Simulation summary

r2SCAN run on TiTaCN [R3m] finished: density of states within about 0.2 eV of the Fermi level = 0.327 states/eV per atom, mean Fermi velocity = 6.781 10⁵ m/s
TASK run on TaFe2Pt [I-4m2], (100) surface, 5.6 Å film finished: density of states within about 0.2 eV of the Fermi level = 0.867 states/eV per atom, spin polarisation near the Fermi level = -49.41 %, largest spin moment on one atom = 3.226 μB
HSE06 run on Sc3S2 (scandium sulfide) [R-3m, #166], (11-20) facet, 5.3 Å film finished: density of states within about 0.2 eV of the Fermi level = 0.705 states/eV per atom
LDA run on Au4GaSnSb2 (gold gallium tin antimonide) [I4/mmm, #139], (100) facet, 8.4 Å film finished: density of states within about 0.2 eV of the Fermi level = 0.462 states/eV per atom
HISS run on Ni3Si4 [C2/m], (001) surface, 17.9 Å film finished: density of states within about 0.2 eV of the Fermi level = 0.212 states/eV per atom
r2SCAN run on Zr2ZnN (zirconium zinc nitride) [R-3m, #166] finished: density of states within about 0.2 eV of the Fermi level = 0.469 states/eV per atom, mean Fermi velocity = 3.938 10⁵ m/s
PBEsol run on HfNi2Si2 [P4/nmm], (100) surface, 7.4 Å film finished: density of states within about 0.2 eV of the Fermi level = 0.608 states/eV per atom
LDA run on Pd5AgSn3 intermetallic [P63/mcm, #193], (11-20) facet, 7.9 Å film finished: density of states within about 0.2 eV of the Fermi level = 0.511 states/eV per atom
PBEsol run on CoNi3 intermetallic [Imm2, #44] finished: density of states within about 0.2 eV of the Fermi level = 1.411 states/eV per atom, mean Fermi velocity = 2.161 10⁵ m/s, spin polarisation near the Fermi level = -77.36 %, shear modulus (Hill average) = 98.55 GPa, Young's modulus (Hill average) = 259.1 GPa, largest spin moment on one atom = 1.740 μB; vs experiment: CoNi3 (Fm-3m): ordered moment = 1.9 μB (for Co, neutron diffraction)
LDA run on La2AgSi3 (lanthanum silver silicide) [P-6m2, #187], (11-20) facet, 6.3 Å film finished: density of states within about 0.2 eV of the Fermi level = 0.711 states/eV per atom
HSE06 run on LaIrGe2 [Cmcm], (001) surface, 6.6 Å film finished: density of states within about 0.2 eV of the Fermi level = 0.344 states/eV per atom
HSE06 run on Mg3NiIn3Ge2 [P-62m] finished: density of states within about 0.2 eV of the Fermi level = 0.202 states/eV per atom